Simulation summary

1. amorphous SiO2 with 4.1 OH/nm², methoxo(methyl)bis(methylcyclopentadienyl)hafnium adsorbed on a full inhibitor layer of (dimethylamino)trimethylsilane (bound by SiMe3(NMe2) + H* → SiC3H9* + C2H7N; 2.8 per nm²), less one molecule per cell,, supercell area of 1.45 nm²: transition-state theory on HSE06-D3(BJ)//r²SCAN+rVV10 (remark: not checked against measurements; one patch of a glass that a learned potential made; the slab has a lower form; with estimated vibrations) Arrhenius desorption activation energy of the intact molecule at 250 °C 0.93 eV, common logarithm of k_des in s⁻¹ for the molecularly adsorbed species leaving intact at 150 °C 7.7, common logarithm of k_des in s⁻¹ for the molecularly adsorbed species leaving intact at 250 °C 9.8, common logarithm of k_des in s⁻¹ for the molecularly adsorbed species leaving intact at 350 °C 11.2